Simulation summary

When SnZn2Sr2Si in P-6m2 is calculated with DFT-r2SCAN, the volume is 26.1 Å³ per atom.